Calculated properties

Task: estimate the optB88-vdW//rev-vdW-DF2 result for Co(0001) with adsorbed Co(CO)<sub>4</sub> (remark: the same calculation in rev-vdW-DF2 missed its lab check; a ligand is bound by another atom than usual).
Answer: adsorbate binding energy (negative = attractive) -3.37 eV and energy of formation from Co(s), CH<sub>4</sub>(g), H<sub>2</sub>O(g) and H<sub>2</sub>(g) 4.85 eV

Q: What does r2SCAN+rVV10 give for SiMe2(NMe2)2 adsorbed on bare Rh(111) (coverage 1.01 per nm², intact) (remark: this method missed its lab check)?
A: The electronic adsorption energy ΔE<sub>ads</sub>, exothermic negative is -2.13 eV.

Q: What does HSE06-D3//r2SCAN+rVV10 give for SiMe3(OEt) adsorbed on hydroxylated monoclinic ZrO2(-111), with 4.5 bridging OH per nm² (adsorbed without dissociation, 0.75/nm²) (remark: not checked against measurements; a bond of the surface opens)?
A: The electronic adsorption energy ΔE<sub>ads</sub>, exothermic negative is -1.12 eV.

Task: estimate the RPBE//rev-vdW-DF2 result for Mo(321) with adsorbed BF<sub>3</sub> (remark: the same calculation in rev-vdW-DF2 missed its lab check).
Answer: adsorbate binding energy (negative = attractive) -0.16 eV and formation energy relative to HF(g), BH<sub>3</sub>(g) and H<sub>2</sub>(g) -3.95 eV

Task: estimate the ωB97M-V//r2SCAN+rVV10 result for NH2 adsorbed on β-Si3N4(0001) with 6.0 NH2 and 6.0 NH per nm² (coverage 0.67 per nm², intact) (remark: not checked against measurements).
Answer: electronic adsorption energy ΔE<sub>ads</sub>, exothermic negative -0.26 eV

Q: What does optB88-vdW//rev-vdW-DF2 give for Ru(EtCp)2 adsorbed on Al-terminated RuAl(100) (remark: the same calculation in rev-vdW-DF2 missed its lab check)?
A: The adsorbate binding energy (negative = attractive) is -0.88 eV and the formation energy relative to Ru(s), CH<sub>4</sub>(g) and H<sub>2</sub>(g) is 13.23 eV.

Task: estimate the vdW-DF2 result for atomic oxygen adsorbed on the clean (111) facet of Ag (adsorbate density 0.87 nm^-2) (remark: the same calculation in r2SCAN+rVV10 missed its lab check).
Answer: electronic adsorption energy ΔE<sub>ads</sub>, exothermic negative -3.40 eV and E<sub>ads</sub> (vs. ½ O<sub>2</sub>) -0.70 eV

Q: What does HSE06-D3//r2SCAN+rVV10 give for dicobalt hexacarbonyl tert-butylacetylene adsorbed on bare Ge(100), with buckled dimers (p(2×2)) (adsorbed without dissociation, 0.78/nm²) (remark: the same calculation in r2SCAN+rVV10 missed its lab check; partly dissociated, with a bond stretched by over 18%)?
A: The electronic adsorption energy ΔE<sub>ads</sub>, exothermic negative is -1.91 eV.